compound, system, method, remark, n-type SBH (polarization away from the interface) [eV], Schottky barrier for electrons Φ_Bn (P toward the contact) [eV], hole Schottky barrier height with polarization pointing away from the interface [eV], depth of the valence-band maximum below the electrode Fermi level (P toward the interface) [eV]
(0001)-oriented wurtzite Al₀.₆₇Sc₀.₃₃N between shorted (111)-oriented platinum electrodes, "8 cation planes thick, ordered alloy with zigzag chains of the rarer cation, fcc Pt strained to fit the film, abrupt single-domain model, with Ta in place of the metal of the electrode's first plane at its top interface, polarized toward the top interface", LDA on r2SCAN+rVV10 geometries, the same calculation in HSE06 missed its lab check; an electrode reconstructed, 1.53, 1.45, 1.23, 1.31